Within rev-vdW-DF2, Co(CO)4 adsorbed on Co-precovered (5.4 nm⁻²) Si-terminated CoSi2(111) (1.12 nm² of surface per periodic cell) (remark: an adsorbed state may be short-lived; it may split as it lands) is found to have a nearest surface Si distance from adsorbate Co of 2.43 Å, a d_min(Co_ads-Co_surf) of 2.56 Å, a nearest surface Co distance from adsorbate C of 1.84 Å, a nearest surface Co distance from adsorbate O of 2.00 Å, a longest Co–C bond in the adsorbed species of 1.95 Å and a longest C–O bond in the adsorbed species of 1.23 Å.